MACE-MPA-0 (machine-learned potential) run on InGa6P7 [R3m], under biaxial strain of +2% in the (0001) plane finished: softest optical mode frequency at q = 0 (negative if unstable) = 40.76 1/cm
DFT-r2SCAN run on ordered Mg0.5Hg0.5O [C2/c] finished: E_f = -1.64 eV atom⁻¹
DFT-PBEsol run on MgCd3Zn3Te7 [R3m] (remark: without LO-TO splitting) finished: highest Γ-point phonon frequency = 278 1/cm
MACE-MPA-0+D3(BJ) (machine-learned potential) run on Rb2NaTa3O9 [P-3m1] finished: E_f = -2.80 eV atom⁻¹
CHGNet 0.3.0 (machine-learned potential) run on CoSn2 [I4/mcm], uniaxial strain ∥ [110]: -3% finished: E_strain = 1.333 meV atom⁻¹, axial stress under uniaxial loading (tensile positive) = -0.887 GPa
DFT-HSE06 run on InGa4PAs4 [R3m], under biaxial strain of +1.5% in the (0001) plane finished: softest optical mode frequency at q = 0 (negative if unstable) = 41.61 1/cm
DFT-PBEsol run on CaNiCuSi [P-6m2] finished: room-temperature resistivity = 10.9 uOhm cm
AM05 run on LaZn2HgSi [Fmm2] finished: density of states N(E) averaged over approximately EF ± 0.4 eV = 0.298 states/eV per atom
DFT-r2SCAN run on ordered BeS0.5Se0.5 [I-42d], uniaxial strain ∥ [100]: +0.8% (remark: without LO-TO splitting) finished: highest Γ-point phonon frequency = 632 1/cm
DFT (LDA) run on RbK3Zn2As2H2 [Pm], uniaxial ε_[001] = -3.6%, ε⊥ = 0 finished: E_strain = 2.854 meV atom⁻¹, axial stress under uniaxial loading (tensile positive) = -1.059 GPa
LDA+SOC run on WNbGeSi3 [P4/mmm] finished: density of states N(E) averaged over approximately EF ± 0.4 eV = 0.259 states/eV per atom
LDA+U run on MgCd2S3 [P-3m1] finished: volume = 18.4 A^3/atom
r²SCAN+D3(BJ)-ATM run on ZnIr2Sn2 [P-3m1] finished: density of states N(E) averaged over approximately EF ± 0.2 eV = 0.347 states/eV per atom
DFT-r2SCAN run on Mg3Cu2Tl [P4/mmm] finished: E_f = -0.04 eV atom⁻¹
PET-OMat-S (machine-learned potential) run on HfNb2WO10 [P4mm] finished: softest optical mode frequency at q = 0 (negative if unstable) = 51.94 1/cm
DFT-r2SCAN run on Gd2MnCo2 [Immm] (remark: not the ground state) finished: E_f = 0.04 eV atom⁻¹
PET-OMat-S (machine-learned potential) run on Cd2HgZnSe4 [Cm], under biaxial strain of +1.6% in the (001) plane finished: volume = 28.8 A^3/atom
HSE06+D3(BJ) run on Y2InSbTe6 [Cm], in the Bi2InSbTe6 lattice finished: theoretical electronic band gap = 0.75 eV
PET-OMAD-S (machine-learned potential) run on Zn5S4Te [P3m1], -3% uniaxial strain along [1-100], other dimensions held finished: E_strain = 6.721 meV atom⁻¹, axial stress under uniaxial loading (tensile positive) = -3.468 GPa
PET-MAD-S 1.6 (machine-learned potential) run on KInO2 [P-3m1] (remark: without LO-TO splitting) finished: highest Γ-point phonon frequency = 485 1/cm
BLYP run on ScZrRuPt [F-43m], under biaxial strain of +1% in the (001) plane finished: density of states N(E) averaged over approximately EF ± 0.2 eV = 0.744 states/eV per atom, Fermi-surface average of vF = 4.392 10⁵ m/s, average in-plane stress (tensile positive) = 0.202 GPa
PBEsol+D3(BJ) run on MgCdSi2Sb4 [I-4] finished: average electron effective mass = 0.17 m0
DFT (LDA) run on ZrSn3S3Se5 [P3m1] finished: average electron effective mass = 0.41 m0
DFT-r2SCAN run on Hf3BN2 [Immm], under biaxial strain of -2.25% in the (001) plane finished: longest center-to-vertex distance in the B coordination polyhedron = 2.314 Å, out-of-plane strain ε⊥ for the (001) orientation = 1.244 %